Computed values

formula; symmetry; theory; remark; magnetic moment [μB per atom]
VMnTl₂I₆; No. 225; r2SCAN+rVV10; -; 0.80
RuAsP; No. 31; r2SCAN+rVV10; -; 0.00
Hg₂YCa; No. 225; DFT (r2SCAN); -; 0.00
RuCd2H6; R-3; r2SCAN+rVV10; -; 0.00
Tb4Si3O12; I-43d; DFT (r2SCAN); 4f moments left out; 0.00
Rb2Po2O5; I-4m2; r2SCAN+rVV10; -; 0.00
CeCl₂F₆; No. 2; r2SCAN+rVV10; -; 0.00
Mg₂TlNaF₆; No. 146; DFT (r2SCAN); -; 0.00